Task: estimate the HSE06 hybrid DFT result for G-La2Si2O7 (P21/c).
Answer: calculated E_g (direct) 7.01 eV, mass density 4.67 g cm⁻³ and energy relative to the most stable decomposition products -42 meV per atom
In the lab, it shows a density of 4.71 g/cm³ (type G (pseudo-orthorhombic, P21/n), powder, X-ray density).

Q: What does r2SCAN+U give for KRu3Mo2O14 (R-3m)?
A: The stabilisation energy of the lowest-energy order found (collinear or non-collinear) with respect to the candidate's own magnetic order is 15.1 meV per magnetic atom, the noncollinear stabilization energy with the crystal structure held fixed is 21.1 meV per magnetic atom, the angle between the nearest non-collinear spins is 120 °, the noncollinear (NCL) energy gain ΔE vs. the lowest collinear (CL) state is 15.1 meV per magnetic atom, the energy gain of noncoplanar order over the lowest coplanar or collinear state is 0.0 meV per magnetic atom and the energy of the FM state above the lowest magnetic order (collinear or noncollinear) is 117 meV per magnetic atom.